- gas-phase dissociation GaMe(vinyl)⁻ → Ga(vinyl) + CH3⁻: ωB97M-V//ωB97X-D3(BJ) (remark: not checked against measurements) dissociation energy at 0 K 2.45 eV
- gas-phase dissociation Ru(CO)3(NCMe)⁻ → Ru(CO)2(NCMe)⁻ + CO, NCMe: acetonitrile: ωB97M-V//ωB97X-D3(BJ) (remark: not checked against measurements) dissociation energy at 0 K 1.36 eV
- gas-phase dissociation HfCl3(NEt2)⁺ → HfCl3 + NEt2⁺ (rearranged): ωB97M-V//ωB97X-D3(BJ) (remark: not checked against measurements) dissociation energy at 0 K 0.99 eV
- the gas-phase dissociation NO3⁺ (in loosely held pieces) → NO2 + O⁺, parent molecule: the neutral radical of the nitrato ligand: ωB97M-V//ωB97X-D3(BJ) (remark: not checked against measurements; unsure, as CCSD(T) disagrees) dissociation energy at 0 K 4.35 eV
- WSCl⁻(g) → WS⁻(g) + Cl(g): ωB97M-V//ωB97X-D3(BJ) (remark: not checked against measurements; includes a large, rough spin-orbit shift; a ground state's spin is unsure) dissociation energy at 0 K 5.30 eV
- gas-phase dissociation GeMe2Br⁻ → GeMeBr⁻ + CH3: ωB97M-V//ωB97X-D3(BJ) (remark: not checked against measurements) dissociation energy at 0 K 2.73 eV
- AsH(NCO)⁺ formation from gaseous AsH2(NCO)⁺ by neutral loss of H: ωB97M-V//ωB97X-D3(BJ) (remark: not checked against measurements) dissociation energy at 0 K 1.82 eV
- (COF)2⁻(g) → CFCFO⁻(g) + O(g), parent molecule: oxalyl fluoride: ωB97M-V//ωB97X-D3(BJ) (remark: not checked against measurements) dissociation energy at 0 K 6.84 eV